At the r2SCAN + harmonic transition-state theory level, an N dangling bond (backed by three Ga) near the interface of SiO2 on the polar faces of Al0.25Ga0.75N (0.9 Å into the Al0.25Ga0.75N from interface 2, the N face, (000-1), of Al0.25Ga0.75N against SiO2, total charge 0, reaction: N-H + H′2 → N-H′ + HH′) (remark: one path at one site in one model; only H's modes are counted; no tunnelling; not checked against measurements) shows a kinetic isotope effect on the forward rate, hydrogen over deuterium (at 125 °C) of 2.3, a kinetic isotope effect on the forward rate, hydrogen over deuterium (at 400 °C) of 2.3, a kinetic isotope effect on the reverse rate, hydrogen over deuterium (at 125 °C) of 2.3 and a kinetic isotope effect on the reverse rate, hydrogen over deuterium (at 400 °C) of 2.3.
At the r2SCAN + harmonic transition-state theory level, three-coordinated Si defect (2 × Si, 1 × O neighbors) near the interface of Si(001) with SiO2 (1.2 Å into the Si from interface 1, total charge 0, reaction: Si-H + NH3 → Si-NH2 + H2) (remark: one path at one site in one model; only H's modes are counted; no tunnelling; not checked against measurements) shows a kinetic isotope effect on the forward rate, hydrogen over deuterium (at 125 °C) of 4.8, a kinetic isotope effect on the forward rate, hydrogen over deuterium (at 400 °C) of 2.7, a kinetic isotope effect on the reverse rate, hydrogen over deuterium (at 125 °C) of 2.2 and a kinetic isotope effect on the reverse rate, hydrogen over deuterium (at 400 °C) of 2.1.
According to r2SCAN + harmonic transition-state theory, O vacancy near the amorphous La2O3/amorphous SiO2 interface (5.9 Å into the amorphous SiO2 from interface 1, total charge 0, reaction: Si-Si + HF → Si-F + H-Si) (remark: one path at one site in one model; an end point may not be fully relaxed; only H's modes are counted; no tunnelling; not checked against measurements) has a kinetic isotope effect on the forward rate, hydrogen over deuterium (at 125 °C) of 3.9, a kinetic isotope effect on the forward rate, hydrogen over deuterium (at 400 °C) of 2.4, a kinetic isotope effect on the reverse rate, hydrogen over deuterium (at 125 °C) of 2.6 and a kinetic isotope effect on the reverse rate, hydrogen over deuterium (at 400 °C) of 1.9.
At the r2SCAN + harmonic transition-state theory level, a normal Zr-O bond at the orthorhombic Hf0.5Zr0.5O2(100)/amorphous SiO2 interface (0.6 Å into the orthorhombic Hf0.5Zr0.5O2 from interface 1, total charge 0, reaction: Zr-O + H2 → Zr-H + H-O) (remark: one path at one site in one model; only H's modes are counted, with one too many at the saddle; no tunnelling; not checked against measurements) shows a kinetic isotope effect on the forward rate, hydrogen over deuterium (at 125 °C) of 1.0, a kinetic isotope effect on the forward rate, hydrogen over deuterium (at 400 °C) of 1.2, a kinetic isotope effect on the reverse rate, hydrogen over deuterium (at 125 °C) of 2.1 and a kinetic isotope effect on the reverse rate, hydrogen over deuterium (at 400 °C) of 1.5.
At the r2SCAN + harmonic transition-state theory level, a dangling bond of O3≡Si• type near the SiO2/Si0.5Ge0.5(001) interface (Si0.5Ge0.5 strained to Si) (3.6 Å into the amorphous SiO2 from interface 2, total charge 0, reaction: Si-Cl + H2O → Si-OH + HCl) (remark: one path at one site in one model; the reactants have a lower arrangement; only H's modes are counted, with one too many at the saddle; no tunnelling; not checked against measurements) shows a kinetic isotope effect on the forward rate, hydrogen over deuterium (at 125 °C) of 1.1 and a kinetic isotope effect on the forward rate, hydrogen over deuterium (at 400 °C) of 1.0.
According to r2SCAN + harmonic transition-state theory, O vacancy near the amorphous Al2O3/amorphous SiO2 interface (2.6 Å into the amorphous Al2O3 from interface 1, total charge 0, reaction: the O vacancy + H2 → 2 H on its cations) (remark: one path at one site in one model; only H's modes are counted, with one too many at the saddle; no tunnelling; not checked against measurements) has a kinetic isotope effect on the forward rate, hydrogen over deuterium (at 125 °C) of 1.9, a kinetic isotope effect on the forward rate, hydrogen over deuterium (at 400 °C) of 1.5, a kinetic isotope effect on the reverse rate, hydrogen over deuterium (at 125 °C) of 1.1 and a kinetic isotope effect on the reverse rate, hydrogen over deuterium (at 400 °C) of 1.1.
According to r2SCAN + harmonic transition-state theory, a Ga dangling bond with two As and one O back-bond near the Al2O3/cation-terminated In0.5Ga0.5As(001) interface (0.5 Å into the In0.5Ga0.5As from interface 1, the upper cation-terminated (001) face of In0.5Ga0.5As against Al2O3, total charge 0, reaction: Ga-H → H in one of that atom's back bonds) (remark: one path at one site in one model; the bonds that change differ from those named; only H's modes are counted, with one too many at the saddle; no tunnelling; not checked against measurements) has a kinetic isotope effect on the forward rate, hydrogen over deuterium (at 125 °C) of 1.5 and a kinetic isotope effect on the forward rate, hydrogen over deuterium (at 400 °C) of 1.2.